{"formula": "B4 OZn", "case": "N interstitial, q = +1, spin state 2S = 2", "xc": "GGA-PBEsol", "remark": "from a small supercell, whose images affect the defect strongly", "distance from N to O (the nearest O) [Å]": 1.27, "stretching force constant between N and O (the nearest O) [eV/Å²]": 50.2, "distance from N to Zn (the 2 nearest Zn) [Å]": 2.01, "stretching force constant between N and Zn (the 2 nearest Zn) [eV/Å²]": 4.4}